## amorphous SiO2 with 4.1 OH per nm², band of the O-H stretch of hydrogen-bonded OH bonded to Si (the highest in wavenumber of 3 such; one mode per cell) at the reacting site before the step O-H* + HfCl4 → O-HfCl3* + HCl, 1.5 nm² cell
DFT-PBEsol results
remark: not checked against measurements; one small patch, and a learned potential made the glass
IR intensity per cell with the field normal to the surface: 11 km/mol